Calculated properties

Formula  Symmetry  System  Theory  Remark  Result
the aqueous cleavage of the Si-O bond of SiF3-OSiH3 (a cluster model of SiO2) by HF2⁻  -  3 further explicit waters, etchant at 1 mol/L, a second alternative to the lowest path found, associative path  DLPNO-CCSD(T)/CBS//B3LYP-D4 plus ωB97M-V/SMD solvation  this method missed its lab check; rough, as a constrained structure stands in for a saddle  maximum Gibbs energy rise from the reactants or any minimum to a later transition state at 25 °C 38.9 kJ mol⁻¹
surface step Si$_{3}$H$_{8}$* → SiH$_{3}$SiH$_{2}$* + SiH$_{3}$* on CoSi(100), cobalt/silicon-terminated, precovered by 0.6 iPr-dad per nm²  -  1.56 nm² cell, iPr-dad: 1,4-diisopropyl-1,4-diazabutadiene  optB88-vdW//rev-vdW-DF2  not checked against measurements; an adsorbate has partly split; an adsorbed state may be short-lived; it may split as it lands  reaction energy at infinite separation of the adsorbed species -0.50 eV
the reaction HCOOH* → CHOH* + O* on Ru(0001) precovered with 1.3 chd per nm²  -  1.59 nm² cell, chd: 1,3-cyclohexadiene  r2SCAN+rVV10//rev-vdW-DF2  not checked against measurements; an adsorbed state may be short-lived; the search may have missed a lower arrangement of the layer  reaction energy at infinite separation of the adsorbed species -0.80 eV
ordered Mg$_{0.5}$Zn$_{0.5}$Se  P$\bar{4}$m2  Pb substituting for Zn (Pb$_\text{Zn}$), ordered alloy  DD-RSH-CAM  -  emission FWHM at 300 K for electron capture in charge state +1 0.36 eV
gallium monophosphide (GaP)  -  Au diffusing interstitially, path: the lowest for long-range travel, charge +1  r²SCAN  not checked against measurements  migration energy barrier 0.51 eV
gaseous SiMe(NH2)  -  name: amido(methyl)silicon  binary-encounter-Bethe (BEB) theory on G0W0 levels//ωB97X-D3(BJ)  not checked against measurements  peak position of the electron-impact ionization cross section 65 eV
titanium monosilicide (TiSi)  Pnma  freestanding [001]-oriented nanowire, 0.48 nm in diameter,, 6 atoms/cell, cell formula Ti$_{3}$Si$_{3}$  RPBE on rescaled r2SCAN geometries  partly reconstructed from the ideal cut; functionals differ widely on its moments; another spin state competes  electronic density of states at the Fermi energy, N(E$_{F}$) 0.463 states/(eV atom)
zinc-blende GeSi  F-43m  Sr on Si's site, ordered model, neutral, Sr relaxed off the site, like an interstitial beside a vacancy, 1e20 defects/cm³  HSE06 (partly with r2SCAN force constants) + T-matrix and Boltzmann transport  the same calculation in r2SCAN missed its lab check; rough, as its electronic state depends on the k-points; the real, disordered material conducts heat much less well; rough, as an atom is too loosely held to be harmonic  κ$_{lat}$ at 300 K with boundary scattering (L = 20 nm) 6.38 W m⁻¹ K⁻¹; κ$_{lat}$ at 300 K with boundary scattering (L = 100 nm) 10.9 W m⁻¹ K⁻¹; κ$_{lat}$ at 300 K with boundary scattering (L = 1000 nm) 15.8 W m⁻¹ K⁻¹